Calculated properties

monoclinic Sn2Ge2SSe7 (space group Pm, No. 6), boron substituting for germanium (B_Ge) (next to 2 S and 4 Se), sublattice concentration 1/4 by rVV10 -> substitution energy 0.12 eV
orthorhombic CoNbTa (space group Fmmm, No. 69), (1 1 0) facet, 6.4-Å-thick slab by DFT (r2SCAN) -> mean distance to the nearest neighbour 2.491 Å, distance between the film's outermost nuclei 5.279 Å, shortest distance between two atoms 2.425 Å
δ′-Ti2N (space group I4_1/amd, No. 141), (1 0 1) facet, 11.2-Å-thick slab by DFT (PBEsol) -> surface energy 2.67 J/m²
tetragonal PdNb2Si2 (space group P4/mbm, No. 127) by PET-MAD-S 1.6 (machine-learned potential) -> bulk modulus 199 GPa
monoclinic In2Pd7Ba3 (space group C2/m, No. 12) by DFT (PBEsol) (remark: doubtful: it relaxed to a cell whose proportions differ from the given one's by over 8%) -> lowest optical phonon at the zone centre (negative if imaginary) 36.63 cm⁻¹
trigonal AlGa3TeSe3 (space group P3m1, No. 156), antimony substituting for tellurium (Sb_Te) (next to 3 Al), sublattice concentration 1/6 by DFT (LDA) (remark: doubtful: it includes the strain energy of another functional's geometry) -> substitution energy 1.35 eV
tetragonal CrBaS2 (space group P4/nmm, No. 129), (0 0 1) facet, 9.0-Å-thick slab by PBEsol+DMFT -> largest lasting moment of a d shell in the paramagnet 3.794 μB, largest instantaneous moment of a d shell 3.940 μB
rhombohedral In3Te2 (space group R-3m, No. 166), (11-20) facet, 8.6-Å-thick slab by hybrid DFT (HSE06) -> work function 4.25 eV
NiWP2 (space group P63/mmc), (10-10) surface, 14.4 Å film by hybrid DFT (HSE06) -> work function 5.05 eV
orthorhombic Pt2Ca2Ge (space group Fdd2, No. 43), neutral germanium vacancy (V_Ge), relative to the pure elements, supercell of 30 atoms by DFT (r2SCAN) -> formation energy 2.28 eV
Cu2Ag2TeO6, (010) slab, around 9 Å in thickness, indices relative to the ordered structure's axes, outermost Cu exchanged for Cr by DFT (r2SCAN) -> work function 3.95 eV
trigonal La2GdO3 (space group P-3m1, No. 164), (10-10) facet, 12.2-Å-thick slab by hybrid DFT (HSE06) -> work function 3.06 eV
tetragonal Ga2Co (space group I4/mmm, No. 139), (1 0 0) facet, 5.9-Å-thick slab by r²SCAN+rVV10 -> surface energy 1.62 J/m²
tetragonal NiPdPt3Fe5 (space group P4mm, No. 99) by hybrid DFT (HSE06) (remark: doubtful: it includes the strain energy of another functional's geometry) -> formation energy -0.38 eV per atom
triclinic FeV3Sc4O12 (space group P-1, No. 2) by DFT (PBEsol) -> net magnetic moment 0.25 μB per atom
tetragonal Al5Ti4 (space group I4/mmm, No. 139), (1 1 0) facet, 6.1-Å-thick slab by hybrid DFT (HSE06) -> calculated band gap 0.00 eV
tetragonal AgZrMg (space group P4/nmm, No. 129), (1 0 1) facet, 12.6-Å-thick slab by MACE-MPA-0 (machine-learned potential) -> surface energy 1.22 J/m²
cubic Ta4SiSe8 (space group F-43m, No. 216), (0 0 1) facet, 10.3-Å-thick slab by MVS -> calculated smallest direct gap 0.591 eV
Heusler Co2FeGe, zinc substituting for iron (Zn_Fe), sublattice concentration 1/8 by PBEsol+DMFT -> largest lasting moment of a d shell in the paramagnet 2.580 μB, largest instantaneous moment of a d shell 2.767 μB
orthorhombic In4Pd2YLa (space group Amm2, No. 38), (0 1 0) facet, 6.8-Å-thick slab by DFT (r2SCAN) -> surface energy 1.13 J/m²
HgAsP (space group R3m) by hybrid DFT (HSE06) (remark: doubtful) -> calculated smallest direct gap 1.380 eV
hexagonal close-packed Mg, neutral vacancy (V_Mg), 36-atom supercell by DFT (PBEsol) -> density of states within about 0.4 eV of the Fermi level 0.409 states/eV per atom
tetragonal Cr5MgSe8 (space group I-4m2, No. 119), vanadium substituting for chromium (4-fold site), sublattice concentration 1/10 by PBEsol+DMFT -> largest lasting moment of a d shell in the paramagnet 4.460 μB, largest instantaneous moment of a d shell 4.528 μB
rhombohedral Ga7Te10 (space group R32, No. 155), lead substituting for tellurium (Pb_Te) (site 1 of 5), sublattice concentration 1/20 by evGW0@r²SCAN -> calculated widest gap near the Fermi level 0.949 eV